First-principles data

Within LAK on r2SCAN geometries, an O atom (bonded to 1 Ga and 3 Zn; 3.58 Å from the defect) at an O vacancy with one H 2.4 Å away (charge -1; as H on metal; the missing O was bonded to 1 Ga and 3 Zn; the metals nearest to the vacant site are Zn at 1.6 Å, Ga at 1.8 Å, Zn at 2.0 Å, Zn at 2.5 Å and Zn at 3.5 Å) in amorphous gallium zinc oxide with an atomic Ga:Zn ratio of 1:2 (remark: such values missed their lab check; a learned potential made the glass; metals trap two of the electrons, and in HSE06 such forms are almost never as stable as charge +1) is found to have a C_Q (e²qQ/h) of ¹⁷O of 2.59 MHz.